We ran HSE06 on vanadium on S's site in free-standing monolayer 2H-WS<sub>2</sub> (remark: such sites, shapes and spins missed their lab check) and found that its V–W bond length to the nearest neighbor (q = -1) is 2.65 Å and its Bader (QTAIM) charge of the V atom, q = -1 is 0.89 e.